First-principles data

Formula & Symmetry & System & Theory & Remark & Result \\
\hline
CsAu(IO3)4 & C2, #5 & 197Au Mössbauer parameters & DFT-r2SCAN & - & Mössbauer quadrupole splitting of gold 1.38 mm/s; Vzz(Au) 12.9 ×10²¹ V/m²; gold electric field gradient (EFG) asymmetry parameter 0.24 \\
Ni2RhPt5 & Pbam, #55 & - & DFT-r2SCAN & - & Vzz(Ni) 2.43 ×10²¹ V/m²; absolute value of eQV_zz/h at the nickel nucleus 9.52 MHz; highest ν_NQR(Ni) 5.29 MHz; rhodium electric field gradient (EFG) asymmetry parameter 0.00 \\
BaCoAuP & P4/nmm, #129 & - & r²SCAN + spin-orbit coupling & - & orbital moment of Co for c-axis magnetisation 0.011 μ_B \\
Co5B2P & I4/mcm, #140 & - & DFT-r2SCAN & - & C*ab 6 \\
KAuF6 & R-3m & 197Au Mössbauer spectrum & DFT-r2SCAN & - & Mössbauer quadrupole splitting of gold 0.06 mm/s; Vzz(Au) 0.59 ×10²¹ V/m²; gold electric field gradient (EFG) asymmetry parameter 0.00 \\
Sc2IrPt & P4/mmm, #123 & - & DFT-r2SCAN & - & Vzz(Ir) 7.33 ×10²¹ V/m²; iridium electric field gradient (EFG) asymmetry parameter 0.00 \\
AuAlTe2 & P42/m, #84 & - & r²SCAN+rVV10 & - & Vzz(Au) -47.9 ×10²¹ V/m²; gold electric field gradient (EFG) asymmetry parameter 0.15; absolute value of eQV_zz/h at the gold nucleus 634 MHz; highest ν_NQR(Au) 318 MHz \\
Fe2RhAu & P4/mmm, #123 & - & DFT-r2SCAN & - & absolute value of eQV_zz/h at the gold nucleus 151 MHz; highest ν_NQR(Au) 75.5 MHz \\
YbIr2 & Fd-3m, #227 & - & DFT-r2SCAN & - & average Bader charge of Yb 1.51 e; average Bader charge of Ir -0.76 e \\
BaAu2SnSe4 & I222 & - & r²SCAN+rVV10 & - & root-mean-square displacement of Ba along one axis at 0 K 0.048 Å; root-mean-square displacement of Au along one axis at 0 K 0.042 Å; root-mean-square displacement of Sn along one axis at 0 K 0.041 Å; root-mean-square displacement of Se along one axis at 0 K 0.047 Å \\
PbI2/PtSSe heterobilayer & - & - & r²SCAN+rVV10 with HSE06 band edges & - & conduction band offset of PbI2 with respect to PtSSe -0.443 eV \\
La2AgCuO2S2 & P-4m2, #115 & - & r²SCAN + spin-orbit coupling & - & undoped conductivity σ divided by scattering time τ at 900 K 6.2e-05 ×10¹⁸ per Ω m s \\
MnFeAl2 & Cmmm & - & r²SCAN + spin-orbit coupling & - & orbital moment of Mn for c-axis magnetisation 0.015 μ_B; orbital moment of Fe for c-axis magnetisation 0.050 μ_B; Mn orbital moment for magnetization along the a axis 0.006 μ_B; Fe orbital moment for magnetization along the a axis 0.058 μ_B \\
Pd6Au2Sb & C2/m, #12 & 197Au Mössbauer parameters & DFT-r2SCAN & - & Mössbauer quadrupole splitting of gold -0.60 mm/s; Vzz(Au) -5.62 ×10²¹ V/m²; gold electric field gradient (EFG) asymmetry parameter 0.23 \\
AgAuGa4 & P4/mmm, #123 & - & DFT-r2SCAN & - & Vzz(Au) 2.35 ×10²¹ V/m²; gold electric field gradient (EFG) asymmetry parameter 0.00; absolute value of eQV_zz/h at the gold nucleus 31.0 MHz; highest ν_NQR(Au) 15.5 MHz \\
P42/nmc HfO2(101) on Cc Ga2S3(010) & - & - & r²SCAN+rVV10 & - & ideal work of separation (W_sep) 1.07 J/m2; interfacial dipole energy -1.11 eV \\
C & Fd-3m & As on C's site next to Ge on C's site & DFT-r2SCAN & - & binding energy (energy released on pairing) for As_C (q = +1) + Ge_C (q = 0) -> (As_C-Ge_C) (q = +1) -2.16 eV \\
Ca2Ir2P & C2/c, #15 & - & DFT-r2SCAN & - & absolute value of eQV_zz/h at the iridium nucleus 745 MHz; highest ν_NQR(Ir) 419 MHz \\
Ba2Ru3O8 & C2/m & - & DFT-r2SCAN & - & antiferromagnetic-to-paramagnetic transition temperature 140 K; asymptotic Curie temperature -246 K; maximum magnon velocity 38 km/s \\
AgCu(BF4)2 & P-3m1, #164 & - & r²SCAN + spin-orbit coupling & The undoped crystal's own electrons and holes change the coefficient by 10 μV/K or more up to 10¹⁹ per cm³ at 600 K and up to 10²⁰ at 900 K, and the second set's often at heavier doping and lower temperature too. Those values, of which some even have their sign reversed, hang on the gap, and on giving electrons and holes the same relaxation time. r2SCAN usually makes a gap too narrow. HSE06 gives these bands a gap of 3.28 eV; The holes are so heavy that they may hop rather than move in bands, which the calculation assumes & undoped conductivity σ divided by scattering time τ at 600 K 0.00064 ×10¹⁸ per Ω m s \\
Ti0.8Al0.2O1.9–GaN interface & - & - & r²SCAN with hybrid band edges & a learned potential made the glass; this method missed its lab check & valence-edge offset (barrier for holes) 1.079 eV \\
TiFeCo2Ir2Al2 & P-4m2, #115 & - & r²SCAN + spin-orbit coupling & - & orbital moment of Ti for c-axis magnetisation -0.011 μ_B; orbital moment of Fe for c-axis magnetisation 0.083 μ_B; orbital moment of Co for c-axis magnetisation 0.024 μ_B; orbital moment of Ir for c-axis magnetisation 0.018 μ_B; Ti orbital moment for magnetization along the a axis -0.017 μ_B; Fe orbital moment for magnetization along the a axis 0.087 μ_B \\
Ni2RhAu & P4/mmm, #123 & - & r²SCAN + spin-orbit coupling & - & orbital moment of Rh for c-axis magnetisation 0.077 μ_B; Rh orbital moment for magnetization along the a axis 0.075 μ_B \\
CdSn0.25Ge0.75As2 & I-42d & random alloy & DFT-HSE06 & - & theoretical electronic band gap 0.4 eV \\